Within HSEsol, Be3P2 in P42/nmc, tetragonal is found to have a theoretical band-gap energy of 1.28 eV.